DFT results

DFT-LDA run on monoclinic C₆F₆ (space group P2₁/c) finished: electron effective mass = 0.65 m_e
HSE06 hybrid DFT run on trigonal MnLiTl₂H₆ (space group P-3m1), pressure: 4 GPa finished: largest spin moment on one atom = 1.694 μB